Computed values

| compound | space group | case | method | remark | result |
|---|---|---|---|---|---|
| Mg2LaZn2 | I4/mmm | - | HSE12 | - | calculated VBM–CBM gap 0.00 eV |
| BiTeS | C2/m | (110) surface plane, 12.3 Å film | LDA | doubtful: it includes the strain energy of another functional's geometry | surface formation energy 0.39 J/m² |
| Pd4Te | P-421c | (001) surface, 11.5 Å film | vdW-DF2 | doubtful: it includes the strain energy of another functional's geometry | surface formation energy 0.59 J/m² |
| SrMg5In2 | Immm | (010) surface plane, 13.0 Å film | optB86b-vdW | doubtful: it includes the strain energy of another functional's geometry | surface formation energy 0.72 J/m² |
| Ti3Se | I-4 | - | r2SCAN | - | E_f -0.72 eV atom⁻¹ |
| TiTa2Se4 | C2/m | (110) surface plane, 13.1 Å film | PBEsol | - | surface formation energy 1.04 J/m² |
| MnRh5Se8 | I-4m2 | neutral H in an interstitial position (H_i), 28-atom cell | AM05 | - | electronic density of states near the Fermi level (within about 0.4 eV) 0.464 states/eV per atom; spin polarization near the Fermi level 7.09 %; net μ_spin per cell 6.022 μ_B; largest atomic spin magnetic moment 3.634 μ_B |
| TaMo3W2Al2 | I4mm | - | optB88-vdW | - | mean atomic volume 16.0 Å³ per atom |